Computed values

Formula; Symmetry; Case; Theory; Result
KSr2Nb3O10; P4/mmm; -; DD-RSH-CAM; calculated band gap 4.23 eV
Sr2AgAl; C2; -; DFT (PBEsol); density of states within about 0.4 eV of the Fermi level 0.831 states/eV per atom
CaMgSe2; R-3m; -; vdW-DF-C09; volume 22.9 Å³ per atom
Ag2Al2SSe3; C2; +1.2% uniaxial strain along [100]; DFT-LDA; volume 22.6 Å³ per atom
alpha-zinc pyrovanadate; -; -; HISS; calculated band gap 4.68 eV
In5GaP6; P3m1; -; DFT-LDA; calculated band gap 0.25 eV
Cd8S3Se5; R3m; -; r2SCAN meta-GGA; "lowest optical phonon at the zone centre (negative if imaginary) 17.48 cm⁻¹; mean lattice thermal conductivity at 300 K 5.950 W/(m K); lattice thermal conductivity across the c axis at 300 K 6.136 W/(m K); lattice thermal conductivity along the c axis at 300 K 5.577 W/(m K); mean lattice thermal conductivity at 300 K with a single isotope of each element 6.086 W/(m K)"
RbCsMgBrCl3; I4mm; +3% biaxial strain in the (001) plane, other dimensions held; HSE06 hybrid DFT; lowest optical phonon at the zone centre (negative if imaginary) 42.62 cm⁻¹